Calculated properties

Within r2SCAN, SrCa8Rh2 [C2/m] is found to have a states at the Fermi level per eV per atom of its element (Sr 4d) of 1.31, a states at the Fermi level per eV per atom of its element (Ca 3d) of 0.46 and a states at the Fermi level per eV per atom of its element (Rh 4d) of 0.24.
La2NiAg [#123] was studied in r2SCAN, where its states at the Fermi level per eV per atom of its element (La 5d) equals 1.24, its states at the Fermi level per eV per atom of its element (La 4f) equals 0.15, its states at the Fermi level per eV per atom of its element (Ni 3d) equals 0.66 and its states at the Fermi level per eV per atom of its element (Ag 4d) equals 0.073.
Within r2SCAN, Ti8Sn2C3N3 [#164] is found to have a states at the Fermi level per eV per atom of its element (Ti 3d) of 0.58, a states at the Fermi level per eV per atom of its element (Sn 5s) of 0.026, a states at the Fermi level per eV per atom of its element (Sn 5p) of 0.14, a states at the Fermi level per eV per atom of its element (C 2p) of 0.048 and a states at the Fermi level per eV per atom of its element (N 2p) of 0.085.
Rh5Ga2Si [Pbam] was studied in r2SCAN, where its states at the Fermi level per eV per atom of its element (Rh 4d) equals 0.59, its states at the Fermi level per eV per atom of its element (Ga 4s) equals 0.017, its states at the Fermi level per eV per atom of its element (Ga 4p) equals 0.052 and its states at the Fermi level per eV per atom of its element (Si 3p) equals 0.094.
BaLa4Te5 [#12] was studied in r2SCAN+rVV10, where its states at the Fermi level per eV per atom of its element (Ba 5d) equals 0.47, its states at the Fermi level per eV per atom of its element (La 5d) equals 0.97, its states at the Fermi level per eV per atom of its element (La 4f) equals 0.22, its states at the Fermi level per eV per atom of its element (Te 5s) equals 0.003 and its states at the Fermi level per eV per atom of its element (Te 5p) equals 0.064.
ScMg2Pt9 [#123] was studied in r2SCAN, where its states at the Fermi level per eV per atom of its element (Sc 3d) equals 0.32 and its states at the Fermi level per eV per atom of its element (Pt 5d) equals 0.83.
HfPdAgAl [#216] was studied in r2SCAN, where its states at the Fermi level per eV per atom of its element (Hf 5d) equals 0.75, its states at the Fermi level per eV per atom of its element (Pd 4d) equals 0.19, its states at the Fermi level per eV per atom of its element (Ag 4d) equals 0.084 and its states at the Fermi level per eV per atom of its element (Al 3p) equals 0.27.
Within r2SCAN, BaMg3Ge2 [#12] is found to have a states at the Fermi level per eV per atom of its element (Ba 5d) of 0.31, a states at the Fermi level per eV per atom of its element (Ge 4s) of 0.014 and a states at the Fermi level per eV per atom of its element (Ge 4p) of 0.63.
Zr2CrZn16 [#160] was studied in r2SCAN, where its states at the Fermi level per eV per atom of its element (Zr 4d) equals 0.91, its states at the Fermi level per eV per atom of its element (Cr 3d) equals 0.42 and its states at the Fermi level per eV per atom of its element (Zn 3d) equals 0.006.
LaRu2Ge2 [#139] was studied in r2SCAN, where its states at the Fermi level per eV per atom of its element (La 5d) equals 0.46, its states at the Fermi level per eV per atom of its element (La 4f) equals 0.061, its states at the Fermi level per eV per atom of its element (Ru 4d) equals 0.43, its states at the Fermi level per eV per atom of its element (Ge 4s) equals 0.029 and its states at the Fermi level per eV per atom of its element (Ge 4p) equals 0.16.
Within r2SCAN, Rh2CrGe [#225] is found to have a states at the Fermi level per eV per atom of its element (Rh 4d) of 0.44, a states at the Fermi level per eV per atom of its element (Cr 3d) of 0.74, a states at the Fermi level per eV per atom of its element (Ge 4s) of 0.013 and a states at the Fermi level per eV per atom of its element (Ge 4p) of 0.20.
Within r2SCAN, Ca4Ir [#141] is found to have a states at the Fermi level per eV per atom of its element (Ca 3d) of 0.36 and a states at the Fermi level per eV per atom of its element (Ir 5d) of 0.19.
NaBaRh4P4 [#65] was studied in r2SCAN, where its states at the Fermi level per eV per atom of its element (Ba 5d) equals 0.38, its states at the Fermi level per eV per atom of its element (Rh 4d) equals 0.40 and its states at the Fermi level per eV per atom of its element (P 3p) equals 0.27.
Within r2SCAN, A15 Ti3Ir is found to have a states at the Fermi level per eV per atom of its element (Ti 3d) of 0.97 and a states at the Fermi level per eV per atom of its element (Ir 5d) of 0.27.
Within r2SCAN, distrontium ruthenate [#142] is found to have a states at the Fermi level per eV per atom of its element (Sr 4d) of 0.028, a states at the Fermi level per eV per atom of its element (Ru 4d) of 0.99 and a states at the Fermi level per eV per atom of its element (O 2p) of 0.10.
Co3RuAl4 [#123] was studied in r2SCAN, where its states at the Fermi level per eV per atom of its element (Co 3d) equals 0.27, its states at the Fermi level per eV per atom of its element (Ru 4d) equals 0.58 and its states at the Fermi level per eV per atom of its element (Al 3p) equals 0.092.
MgRh3C [#221] was studied in r2SCAN, where its states at the Fermi level per eV per atom of its element (Rh 4d) equals 1.08 and its states at the Fermi level per eV per atom of its element (C 2p) equals 0.031.
Within r2SCAN, Zr6Co2Ru [#71] is found to have a states at the Fermi level per eV per atom of its element (Zr 4d) of 0.91, a states at the Fermi level per eV per atom of its element (Co 3d) of 0.56 and a states at the Fermi level per eV per atom of its element (Ru 4d) of 0.34.
SrMg2Sn2 [#11] was studied in r2SCAN, where its states at the Fermi level per eV per atom of its element (Sr 4d) equals 0.084, its states at the Fermi level per eV per atom of its element (Sn 5s) equals 0.017 and its states at the Fermi level per eV per atom of its element (Sn 5p) equals 0.24.
Ag4In [I4/m] was studied in r2SCAN, where its states at the Fermi level per eV per atom of its element (Ag 4d) equals 0.044, its states at the Fermi level per eV per atom of its element (In 5s) equals 0.11 and its states at the Fermi level per eV per atom of its element (In 5p) equals 0.52.
Within r2SCAN, SrPdAgGe2 [I-4m2] is found to have a states at the Fermi level per eV per atom of its element (Sr 4d) of 0.43, a states at the Fermi level per eV per atom of its element (Pd 4d) of 0.36, a states at the Fermi level per eV per atom of its element (Ag 4d) of 0.10, a states at the Fermi level per eV per atom of its element (Ge 4s) of 0.049 and a states at the Fermi level per eV per atom of its element (Ge 4p) of 0.50.
Within r2SCAN, B2 uranium arsenide is found to have a states at the Fermi level per eV per atom of its element (U 6d) of 0.063, a states at the Fermi level per eV per atom of its element (U 5f) of 0.35, a states at the Fermi level per eV per atom of its element (As 4s) of 0.00 and a states at the Fermi level per eV per atom of its element (As 4p) of 0.019.
Within r2SCAN, Ba28In11 [#44] is found to have a states at the Fermi level per eV per atom of its element (Ba 5d) of 0.38, a states at the Fermi level per eV per atom of its element (In 5s) of 0.010 and a states at the Fermi level per eV per atom of its element (In 5p) of 0.66.
ZrTi3C2Sb2 [P3m1] was studied in r2SCAN, where its states at the Fermi level per eV per atom of its element (Zr 4d) equals 0.59, its states at the Fermi level per eV per atom of its element (Ti 3d) equals 1.02, its states at the Fermi level per eV per atom of its element (C 2p) equals 0.082, its states at the Fermi level per eV per atom of its element (Sb 5s) equals 0.024 and its states at the Fermi level per eV per atom of its element (Sb 5p) equals 0.55.
Within r2SCAN, La2Au4Al3Si [P-4m2] is found to have a states at the Fermi level per eV per atom of its element (La 5d) of 1.02, a states at the Fermi level per eV per atom of its element (La 4f) of 0.10, a states at the Fermi level per eV per atom of its element (Au 5d) of 0.12, a states at the Fermi level per eV per atom of its element (Al 3p) of 0.46 and a states at the Fermi level per eV per atom of its element (Si 3p) of 0.26.
Within r2SCAN, Mg3In4Bi [C2/m] is found to have a states at the Fermi level per eV per atom of its element (In 5s) of 0.15, a states at the Fermi level per eV per atom of its element (In 5p) of 0.40, a states at the Fermi level per eV per atom of its element (Bi 6s) of 0.030 and a states at the Fermi level per eV per atom of its element (Bi 6p) of 0.50.
Within r2SCAN, LiEu2Ge3 [#58] is found to have a states at the Fermi level per eV per atom of its element (Eu 5d) of 0.31, a states at the Fermi level per eV per atom of its element (Eu 4f) of 1.23, a states at the Fermi level per eV per atom of its element (Ge 4s) of 0.005 and a states at the Fermi level per eV per atom of its element (Ge 4p) of 0.18.
Ti4Bi3 [I-43d] was studied in r2SCAN, where its states at the Fermi level per eV per atom of its element (Ti 3d) equals 0.80, its states at the Fermi level per eV per atom of its element (Bi 6s) equals 0.005 and its states at the Fermi level per eV per atom of its element (Bi 6p) equals 0.086.
Within r2SCAN, chromium gallium carbide [#166] is found to have a states at the Fermi level per eV per atom of its element (Cr 3d) of 0.68, a states at the Fermi level per eV per atom of its element (Ga 4s) of 0.010, a states at the Fermi level per eV per atom of its element (Ga 4p) of 0.17 and a states at the Fermi level per eV per atom of its element (C 2p) of 0.092.
Within r2SCAN, Sr2AuGa7 [#99] is found to have a states at the Fermi level per eV per atom of its element (Sr 4d) of 0.23, a states at the Fermi level per eV per atom of its element (Au 5d) of 0.086, a states at the Fermi level per eV per atom of its element (Ga 4s) of 0.047 and a states at the Fermi level per eV per atom of its element (Ga 4p) of 0.26.
Within r2SCAN, Ag3Ga5 [#44] is found to have a states at the Fermi level per eV per atom of its element (Ag 4d) of 0.056, a states at the Fermi level per eV per atom of its element (Ga 4s) of 0.11 and a states at the Fermi level per eV per atom of its element (Ga 4p) of 0.30.
BaMg2AgAu4 [#166] was studied in r2SCAN, where its states at the Fermi level per eV per atom of its element (Ba 5d) equals 0.53, its states at the Fermi level per eV per atom of its element (Ag 4d) equals 0.026 and its states at the Fermi level per eV per atom of its element (Au 5d) equals 0.041.